At the r²SCAN + harmonic transition-state theory level, an As dangling bond (backed by one As, one Ga and one In) near the interface of Al2O3 on As-terminated In0.5Ga0.5As(001) (1.4 Å into the In0.5Ga0.5As from interface 2, the lower As-terminated (001) face of In0.5Ga0.5As against Al2O3, total charge 0, reaction: among the atoms of As• + HCl, a step that breaks As-H and forms As-H) (remark: one path at one site in one model; a more direct path may be much lower; only H's modes are counted; no tunnelling; not checked against measurements) shows a KIE (kH/kD) of the forward reaction at 125 °C of 1.3, a KIE (kH/kD) of the forward reaction at 400 °C of 1.3, a kr,H/kr,D at 125 °C of 1.3 and a kr,H/kr,D at 400 °C of 1.3.

At the harmonic transition-state theory on RPBE//rev-vdW-DF2 level, dissociation of adsorbed cyclo[C(CCH)CHCH(O)CHCHCH] into cyclo[C(CC)CHCH(O)CHCHCH]* and H* on Mo(111) shows a log10(kf/s⁻¹) at 200 °C of 10.1, a log10(kf/s⁻¹) at 300 °C of 10.7, a log10(kf/s⁻¹) at 400 °C of 11.1 and a log10 of the reverse rate constant in s⁻¹ at 300 °C, per site at unit coverages of 4.3.

At the transition-state theory on HSE06-D3(BJ)//r²SCAN+rVV10 level, the reaction O-H* + Hf(MeCp)2Me(OMe) → O-Hf(MeCp)2(OMe)* + CH4 (first ligand exchange) on hydroxylated monoclinic-phase HfO₂ (1̄11), OH site density 2.3 per nm² terminal plus 2.3 per nm² bridging (1.31 nm² cell) (remark: r2SCAN+rVV10 missed its lab check on barriers; a higher saddle may lie on the way; other bonds change too) shows a base-10 logarithm of the rate constant (s⁻¹) at 100 °C, with the adsorbed state as the initial state of 3.5, a base-10 logarithm of the rate constant (s⁻¹) at 200 °C, with the adsorbed state as the initial state of 5.6, a base-10 logarithm of the rate constant (s⁻¹) at 300 °C, with the adsorbed state as the initial state of 6.9 and a base-10 logarithm of the rate constant (s⁻¹) at 400 °C, with the adsorbed state as the initial state of 7.9.

According to r²SCAN+rVV10//rev-vdW-DF2, CO* dissociation to C* and O* on the Al/Ni termination of NiAl(110) (remark: not checked against measurements) has a reaction energy at infinite separation of the adsorbed species of -0.36 eV.

At the LDA level, a 180°-twisted ZrSe₂ bilayer with AbC CbA stacking (at -4% biaxial strain, sites lettered from the bottom, anions in capitals) (remark: not checked against measurements; rough, as the gap is nearly or fully closed) shows a relative energy ΔE (reference: AbC AcB stacking) of 56.94 meV per unit cell and a spacing of the atomic planes bounding the van der Waals gap of 3.355 Å.

According to DD-r²SCAN, a vanadium interstitial in Si (silicon) (net spin 4 μB at charge +1 and 5 μB at charge 0) (remark: the spin is unsure; this level is far from its measurements) has a (+1/0) level relative to the valence band maximum of 0.86 eV and a (+1/0) level's depth below the conduction band minimum of 0.29 eV.

According to r²SCAN+rVV10, the band of the antisymmetric N-H stretch of weakly hydrogen-bonded NH2 bonded to Si (2 modes per cell) at the reacting site after the step N-MoF5* + N2H4 → N-MoF4(NHNH2)* + HF (earlier: MoF6 binds at N-H and loses F as HF; one surface proton had also moved) on β-Si3N4(0001) with 6.0 NH2 and 6.0 NH per nm² (1.5 nm² cell) (remark: such values missed their lab check in r2SCAN+rVV10; the product may have lower forms) has a position of the band's lowest-lying mode in the harmonic approximation of 3588 cm-1 and a ν̃_harm of the band's highest-wavenumber component of 3614 cm-1.

At the DD-PBE0 on HSE06 geometries level, substitutional Se on the O site in ZnO (zinc oxide) (charge +1, spin 1/2, about C1 symmetry, nucleus: O with 4 Zn at 1.95 to 1.99 Å, 3.29 Å from the atom with the most spin) shows a ¹⁷O A_iso of -8.55 MHz, a ¹⁷O anisotropic hfi parameter (A∥ − a)/2 of -7.38 MHz, a ¹⁷O NQCC of -0.77 MHz and a spin density integrated over the atom's Voronoi cell of 0.043 electrons.

According to r²SCAN-D4//ωB97X-D3(BJ), the gas-phase ion-pair formation e⁻ + FeCl(CO)2 → Fe(CO)2⁺ + Cl⁻ + e⁻ (remark: not checked against measurements; a ground state's spin is unsure) has a thermochemical threshold at 0 K of 7.44 eV.

At the transition-state theory on optB88-vdW//r²SCAN+rVV10 level, the reaction Ta(NtBu)(NMe2)3 → Ta(NtBu)(NMe2)2* + NMe2* (Ta(NtBu)(NMe2)3 = (tert-butylimido)tris(dimethylamido)tantalum) at a full inhibitor layer of (dimethylamino)trimethylsilane (bound by SiMe3(NMe2) → SiC5H14N* + ½ H2; 2.0 per nm²), less one molecule per cell, on W(110) (clean surface) (1.48 nm² cell, gas at 10 Pa) (remark: not checked against measurements; with estimated vibrations) shows an Arrhenius activation energy for reaction from the adsorbed state (250 °C) of 0.61 eV, a log10(k/s⁻¹) from the adsorbed state at 250 °C of 7.2, a log kb (base 10, backward reaction, s⁻¹) at 250 °C of 7.0 and a log10 of forward reaction events per site per second at 250 °C, disregarding the reverse reaction of 4.1.

According to r²SCAN+rVV10, freestanding monolayer 2H-MoSe₂ with SH at the Se site (remark: such values missed their lab check) has a (+1/0) level relative to the valence band maximum of 1.03 eV, a (+1/0) level's depth below the conduction band minimum of 0.54 eV, a (+1/0) transition level referenced to vacuum of -4.55 eV, a (0/−1) level relative to the valence band maximum of 1.81 eV, a (0/−1) level's depth below the conduction band minimum of -0.24 eV and a (0/-1) transition level referenced to vacuum of -3.77 eV.

According to DD-r²SCAN, substitutional Li on the Ga site in β-gallium(III) oxide (on the Ga site with 4 O neighbours at a mean 1.84 Å, net spin 2 μB at charge 0 and 1 μB at charge -1) (remark: the host also self-traps holes; such values missed their lab check) has a vertical transition energy for radiative hole capture, initial charge state -1 of 0.86 eV and a vertical optical ionization energy, hole to the valence band, initial charge state 0 of 3.57 eV.

At the r2SCAN level, the anti-phase boundary on the (110) plane in CdTe (cadmium telluride) [F4̄3m, No. 216] (after sliding sideways from the ideal structure, under 3% tensile strain along the plane's normal, counting the work against that constant stress) (remark: not checked against measurements) shows a fault energy per unit area of 950 mJ/m².

At the ωB97M-V/C-PCM//B3LYP-D4 level, Si–Si bond scission by OH⁻ in water for the silicon model cluster SiH(OH)₂–SiH₃ (3 further explicit waters, etchant at 1 mol/L, associative path) (remark: this method missed its lab check) shows a ΔGPC relative to isolated reactants (T = 25 °C) of -125.6 kJ mol⁻¹.

At the transition-state theory on rev-vdW-DF2//r²SCAN+rVV10 level, the reaction MoCl5 → MoCl4* + Cl* at a full inhibitor layer of acetic acid (bound by AcOH → C2H3O2* + ½ H2; 7.6 per nm²), less one molecule per cell, on bare Ru(0001) (1.57 nm² cell, gas at 10 Pa) (remark: not checked against measurements; from a constrained structure, not a true saddle; the adsorbed precursor is ionized, so this holds only at about one per cell; the inhibitors move aside, over an unknown barrier; the product can fall back, so it assumes a further step that takes 1 s; the top may be a constrained point on the way into the layer; with estimated vibrations) shows a log10 of net reaction events per site per second at 250 °C, disregarding competing reactions of 1.4, a log10 of net reaction events per site per second at 400 °C, disregarding competing reactions of -1.8 and a log10 of net reaction events per site per second at 550 °C, disregarding competing reactions of -4.0.

At the r2SCAN level, wurtzite Al0.67Sc0.33N with Ge on 12.5% of the cation sites and compensating vacancies on 4.17% of the cation sites (stress-free, one quasi-random Al24Sc16Ge6N48 cell, uniform polarization reversal through the layered hexagonal structure) (remark: not checked against measurements) shows an activation barrier for ferroelectric switching of 122.8 meV per formula unit, a reaction energy of polarization switching, E_final − E_initial, without dopant rearrangement of 0.6 meV per formula unit and a spontaneous polarisation along c, taken as half the switched charge of 108.5 μC/cm².